DFT results

compound  theory  minimum Rh-Rh internuclear distance [Å]
Σ3 [1-10] (552)/(112) asymmetric tilt boundary in fcc rhodium  r2SCAN meta-GGA  2.57